First-principles data

| Formula | Space group | Method | Average volume per atom [Å3/atom] |
|---|---|---|---|
| Hg₈O₁₆SnZn₇ | C2/m | r²SCANh | 13.7 |